DFT results

[HSE] tetragonal Zn2GeTe4 [I-42m, No. 121]: E_f = -0.37 eV per atom
[HSE] W4V2CN5 [P3m1]: electronic density of states near the Fermi level (within about 0.4 eV) = 0.448 states/eV per atom
[MACE-MPA-0 (machine-learned potential)] RbLaO2 [P63/mmc] (remark: without LO-TO splitting): highest-frequency Γ mode without LO–TO splitting = 464 1/cm
[HSE] orthorhombic CoAl2 [Cmcm, No. 63]: θD^el = 619.4 K
[r²SCAN+D3(BJ)-ATM] rhombohedral Ca2BiSbO6 [R-3, No. 148]: effective mass of electrons = 0.60 m0
[LAK] tetragonal Mg2HgO3 [P42/mmc, No. 131] (remark: doubtful: it includes the strain energy of another functional's geometry): E_f = -1.85 eV per atom
[r²SCAN] cubic VCu3 [Pm-3m, No. 221], cell parameters taken from VIr3: avg. NN distance rNN = 2.694 Å, mean distance between the copper site and the 12 closest atoms = 2.694 Å
[PET-OMat-S (machine-learned potential)] orthorhombic V5Ge [Cmmm, No. 65], cell parameters taken from V5Sn (remark: without LO-TO splitting): highest-frequency Γ mode without LO–TO splitting = 258 1/cm
[MN12-SX] trigonal KLiBe2As2 [P-3m1, No. 164]: calculated direct gap Eg,dir = 1.996 eV
[GGA-PBEsol] hexagonal Pd2Cu [P63/mmc, No. 194]: atomic volume = 13.6 Å³/atom
[WC] trigonal MgPd3Ag2 [P-3m1, No. 164]: electronic density of states near the Fermi level (within about 0.2 eV) = 0.211 states/eV per atom
[r²SCAN+rVV10] Ti2NbV2Fe [C2/m], -1.5% biaxial strain in the (100) plane (remark: doubtful: the average over energy may be far from the value at the Fermi level itself, and can even change the other way): electronic density of states near the Fermi level (within about 0.2 eV) = 0.796 states/eV per atom
[GGA-PBEsol] orthorhombic CdPb2Sn2Te5 [Imm2, No. 44], cell parameters taken from MgPb2Sn2Te5: electronic density of states near the Fermi level (within about 0.2 eV) = 0.114 states/eV per atom
[GGA-PBEsol] cubic YScInGa [F-43m, No. 216]: atomic volume = 21.9 Å³/atom
[HSE] hexagonal La3NiAl5 [P-62m, No. 189]: C33 = 107.1 GPa, C44 = 68.45 GPa, Poisson's ratio (Voigt–Reuss–Hill average) = 0.239, polycrystalline longitudinal elastic wave velocity vl = 5.051 km s⁻¹, shear sound speed (polycrystalline) = 2.959 km s⁻¹, θD^el = 343.9 K
[r²SCAN] cubic CdSc2O4 [Fd-3m, No. 227]: mean electronic dielectric constant ε∞ = 4.198, orientationally averaged refractive index in the long-wavelength limit = 2.049, birefringence (ne − no) = 0.000